Simulation summary

[PBEsol] ZrHfO₄ (I4̄m2, tetragonal): CBM effective mass = 0.63 m_0
[r²SCAN] In₃ScN₄ (P3m1, trigonal), constrained to the In₃AlN₄ lattice: CBM effective mass = 0.16 m_0
[PBEsol] Sc₅InN₆ (C2/m, monoclinic), +3% equibiaxial strain in (001), other strain components zero (remark: doubtful: the k-points may have missed a band edge, or a crossing of bands): CBM effective mass = 0.41 m_0
[LDA] La₂Ag₂Zr₃O₁₀ (I4/mmm, tetragonal): CBM effective mass = 0.62 m_0
[r²SCAN+D3(BJ)] WMoSe₂Te₂ (P6̄m2, hexagonal): CBM effective mass = 0.44 m_0
[GFN1-xTB (tight binding)] rutile TiO2 (P42/mnm), +5.4% shear strain between [110] and [001]: CBM effective mass = 1.13 m_0; vs measured: unstrained TiO2 (anatase, I41/amd): electron mass 1 m_e (single crystal)
[PBEsol] ScGa2AlN4 (Pm), +2% uniaxial strain along [010]: CBM effective mass = 0.26 m_0
[PBE] ZnSiS3 (Cc) (remark: doubtful): CBM effective mass = 0.63 m_0
[r²SCAN] lead monotelluride (Cmcm, orthorhombic): CBM effective mass = 0.20 m_0; vs measured: PbTe (cubic, Fm-3m): electron mass 0.22 m_e (298 K)
[MS2] 2H-aluminium nitride, -0.5% biaxial strain parallel to (101̄0): CBM effective mass = 0.29 m_0
[PBE+D3] InGa₅Se₄S₂ (Cm, monoclinic), +3.6% equibiaxial strain in (100), other strain components zero: CBM effective mass = 0.12 m_0
[PBE+D3(BJ)] InPS2Te2 (C2), -1% biaxial strain in the (001) plane (remark: doubtful: the gap is so narrow that the bands may be inverted): CBM effective mass = 0.37 m_0